First-principles data

180° domain wall on the (213̄0) plane in wurtzite Al₀.₈₇₀Sc₀.₁₃₀N, IDB* inversion domain boundary, kinks every 2½ unit cells, wall step by motion of these kinks, one realization of random disorder on 216 sites / r2SCAN on r2SCAN+rVV10 geometries (remark: not checked against measurements) / domain wall energy per unit area: 240 mJ/m²
non-crystalline Ga-Zn oxide of metal composition Ga:Zn = 2:1, O atom (bonded to 2 Ga and 1 Zn; 3.47 Å from the defect) at an O vacancy holding one H (charge +1; as H on metal; the missing O was bonded to 2 Ga and 1 Zn; nearest metals Ga at 1.8 Å, Zn at 2.2 Å, Ga at 2.8 Å, Ga at 3.1 Å and Ga at 3.3 Å) / r2SCAN meta-GGA (remark: not checked against measurements; a learned potential made the glass; without the cell's charged background, about 0.2 eV higher per unit of positive charge; with the core hole its sign may differ) / O 1s XPS binding energy shift (initial-state approximation) referenced to the mean of all O sites in the defect-free film: -0.35 eV / O 1s binding energy shift in the initial-state approximation, relative to the same atom without the defect: -0.36 eV
hydrogenated amorphous silicon carbon nitride (SiCN:H) with 39 at.% H (model composition Si₃₆N₂₂C₂₈H₅₄), reaction Si-C + H2S → Si-SH + H-C of one molecule with one Si-C bond, at one 1.89 Å bond picked for a low transition state and for a low product, with the attacked Si bonded to 1 H, 1 N and 2 C, and the leaving C to 1 H and 3 Si at angles of 90°, 110° and 146° to the bond / r2SCAN on r2SCAN+rVV10 geometries (remark: the same calculation in r2SCAN+rVV10 missed its lab check on reaction energies; the glass is a bond-switching model) / energy of reaction from the separated gas molecule and glass, negative when energetically favored: -1.42 eV
amorphous Si₃N₄ with 4.3×10¹⁴ cm⁻² NH₂ and 4.3×10¹⁴ cm⁻² NH, reaction [C2H2N3]* + MoO2Cl2 → Cl* + [C2H2N3]MoO2Cl at a full inhibitor layer of 1,2,4-triazole (bound by triazole + NH2* → C2H2N3* + NH3; 3.4 per nm²), 1.16 nm² surface unit cell, gas-phase pressure of 10 Pa / transition-state theory on rev-vdW-DF2//r2SCAN+rVV10 (remark: not checked against measurements; an unconfirmed saddle; its edge-sharing tetrahedra may be unusually reactive; one patch of a glass that a learned potential made; the slab has a lower form; with estimated vibrations) / log10 of the site-normalised net rate (s⁻¹) at 250 °C, parallel reactions not considered: -7.9 / log10 of the site-normalised net rate (s⁻¹) at 400 °C, parallel reactions not considered: -6.3 / log10 of the site-normalised net rate (s⁻¹) at 550 °C, parallel reactions not considered: -5.2
Ga(OH₂)(g) dissociating to Ga(g) and H₂O(g) / ωB97M-V//ωB97X-D3(BJ) (remark: not checked against measurements) / bond strength (BDE, 0 K): 0.18 eV
aqueous cleavage of the B-N bond of B(OH)2-NHBH2 (a cluster model of boron nitride) by H3PO4, plus 3 explicit H2O, etchant conc. 1 M, proceeding associatively / ωB97M-V/C-PCM//B3LYP-D4 (remark: this method missed its lab check) / Gibbs energy of activation at 25 °C taken as the largest increase from the reactants or any preceding minimum: 98.9 kJ/mol / log10(k_Eyring/s⁻¹) per bond at 25 °C with 1 mol/L etchant: -4.5
polar orthorhombic (Pca21) ZrO₂ with Al on 6.25% of the cation sites and compensating vacancies on 1.56% of the O sites, on a (001) polar-phase template at -3% epitaxial strain, in its own energetically favored orientation, one Zr₃₀Al₂O₆₃ quasirandom configuration / r2SCAN+rVV10 (remark: not checked against measurements) / shortest lattice parameter of the pseudocubic cell: 4.892 Å / intermediate pseudocubic lattice parameter: 5.099 Å / longest pseudocubic lattice parameter: 5.313 Å
reconstructed fluorinated β-Ga₂O₃(010) with terminal and bridging F after adsorption of 5.8 HF/nm², 1.37 nm² slab cell / RPBE//r2SCAN+rVV10 (remark: a rebuilt layer, which a real surface needn't reach) / ΔV_vac relative to the unmodified surface, referenced to the bulk-like potential in the slab interior: -1.76 eV
CoSi₂ (cobalt disilicide) (No. 225), Li solute, element-rich limits at μ_i = μ_i(pure element) or where a vacancy formation energy reaches zero, other compounds neglected / RPBE on r2SCAN geometries (remark: not checked against measurements) / equilibrium interstitial diffusion activation energy Q in the Co-rich limit, measured from its lowest-energy site: 2.41 eV / equilibrium interstitial diffusion activation energy Q in the Si-rich limit, measured from its lowest-energy site: 2.41 eV
one molybdenum adatom on unsupported graphene with a 555–777 reconstructed divacancy / rev-vdW-DF2 on r2SCAN+rVV10 geometries (remark: not checked against measurements; the saddle is unconfirmed) / through-plane migration barrier across the sheet from the landing site: 3.11 eV
gaseous C2H4, name: ethylene / binary-encounter-Bethe (BEB) theory on Hartree-Fock orbitals with an ωB97M-V threshold (remark: not checked against measurements) / Maxwellian-averaged ionization rate coefficient at an electron temperature of 2 eV: 1e-16 m³/s / Maxwellian-averaged ionization rate coefficient at an electron temperature of 3 eV: 9.1e-16 m³/s / Maxwellian-averaged ionization rate coefficient at an electron temperature of 5 eV: 6.2e-15 m³/s / Maxwellian-averaged ionization rate coefficient at an electron temperature of 10 eV: 3.4e-14 m³/s
single Hf atom adsorbed on a suspended 2H-MoTe₂ monolayer / r2SCAN+rVV10 (remark: such values missed their lab check) / charge-state transition level (2+/+) referenced to the VBM: -0.44 eV / charge-state transition level (2+/+) under the CBM: 1.61 eV / (+2/+1) transition level referenced to vacuum: -5.51 eV